Calculated properties

At the DFT (PBEsol) level, adsorbed O* on the (110) facet of wolfram [Im-3m] (unreconstructed, with the step along [1-11], on the vicinal (5 4 -1) surface with terraces 11.6 Å wide, one O per 8.2 Å of step, with O at the step, bonded to 1 W of the terrace and 2 W of the step's foot) (remark: not checked against measurements; on a coarse k-mesh; may be a saddle) shows an energy above its best site at the step of 1.15 eV.
At the r2SCAN meta-GGA level, the Be-vacancy pair (Be$_{Al}$–Vac$_{N}$) in wurtzite aluminium nitride (net spin 0 μB at charge 0 and 1 μB at charge -1) (remark: such energies were too low in their lab check) shows a vertical photoionization energy (electron release from charge -1) of 1.25 eV and a vertical emission energy if radiative (hole capture at charge -1) of 3.65 eV.